We ran harmonic transition-state theory on rev-vdW-DF2 on the reaction HCHO* → CH2* + O* on Mo(110) precovered with 6.2 I per nm² (1.12 nm² cell) (remark: this method missed its lab check on clean surfaces' barriers) and found that its log10 of the forward rate constant in s⁻¹ (200 °C) is 10.1, its log10 of the forward rate constant in s⁻¹ (300 °C) is 10.7, its log10 of the forward rate constant in s⁻¹ (400 °C) is 11.1 and its log10 of the backward rate constant in s⁻¹ (300 °C, per site at unit coverages) is -5.8.

We ran harmonic transition-state theory on r²SCAN+rVV10//rev-vdW-DF2 on the reaction Rh(cod)(Cp)* → Rh(Cp)* + cod* on Rh(111) precovered with 5.1 H per nm² (1.57 nm² cell, cod: 1,5-cyclooctadiene) (remark: the same calculation in rev-vdW-DF2 missed its lab check on clean surfaces' barriers; DFT didn't follow the whole path; the slab's lower magnetic state isn't used; may be too fast, as any rise to the separated fragments isn't counted) and found that its log10 of the forward rate constant in s⁻¹ (200 °C) is -3.0, its log10 of the forward rate constant in s⁻¹ (300 °C) is 0.0 and its log10 of the forward rate constant in s⁻¹ (400 °C) is 2.1.

When *CH3CH2I → *CH3CHI + *H on Ru(0001) predosed with fluorine to 11.8 atoms nm⁻² (slab area 1.02 × 10⁻¹⁴ cm² per cell) is calculated with harmonic transition-state theory on r²SCAN+rVV10//rev-vdW-DF2 (remark: the same calculation in rev-vdW-DF2 missed its lab check on clean surfaces' barriers; the barrier may be far too high, as the path may not begin at the reactant's lowest pose), the log10 of the forward rate constant in s⁻¹ (200 °C) is -3.8, the log10 of the forward rate constant in s⁻¹ (300 °C) is -1.1, the log10 of the forward rate constant in s⁻¹ (400 °C) is 0.9, the log10 of the backward rate constant in s⁻¹ (300 °C, per site at unit coverages) is 12.3 and the log10 of the reaction probability per collision from the gas (300 °C, if the layer doesn't block it) is -5.9.

When the reaction Ni(iPr-amd)* → Ni(CH3CH(CH2)NC(CH3)NCH(CH3)CH3)* + H* on Ni/Si-terminated NiSi(010) (axes b < a < c) (iPr-amd: N,N'-diisopropylacetamidinate) is calculated with harmonic transition-state theory on r²SCAN+rVV10//rev-vdW-DF2 (remark: the same calculation in rev-vdW-DF2 missed its lab check on barriers; the barrier may be too low, as DFT didn't follow the whole path), the log10 of the forward rate constant in s⁻¹ (200 °C) is 0.1, the log10 of the forward rate constant in s⁻¹ (300 °C) is 2.1, the log10 of the forward rate constant in s⁻¹ (400 °C) is 3.6 and the log10 of the backward rate constant in s⁻¹ (300 °C, per site at unit coverages) is -5.0.